First-principles data

monoclinic hafnium oxide, vacancy–H defect pair (V_{Hf}–Hᵢ), spin-polarized, total moment 0 μB at charge state +1 and 1 μB at charge state 0, not the lowest-energy structure but a metastable one at charge state +1 by HISS (remark: may be a broken-symmetry spin state; from an extrapolated curve; such values missed their lab check) => relaxation energy (charge +1, from the geometry of charge 0) 1.27 eV, Huang Rhys factor (charge +1, from the geometry of charge 0) 42